Simulation summary

r2SCAN meta-GGA gives the 193Ir nuclear gamma resonance (NGR) spectrum of orthorhombic Zn$_{5}$IrSc$_{6}$ [Cmmm, #65] an Ir Mössbauer isomer shift with respect to iridium metal of 1.86 mm/s.
r2SCAN meta-GGA gives Li4CuAl3O8 [R-3m] a net magnetization of 0.0 μ_B/atom.